First-principles data

hexagonal Ru₄Rh₃ (P6₃/m, #176), neutral Ru monovacancy (next to 5 Rh and 7 Ru), cell size N_atoms = 28 by hybrid DFT (HSE06) -> density of states within about 0.4 eV of the Fermi level 0.781 states/eV per atom